DFT results

[GGA-PBEsol] orthorhombic Fe3Co3Pt2 (Pmm2, No. 25), superlattice period 1 + 1: mean bond length at the Fe site for 12-fold coordination = 2.566 Å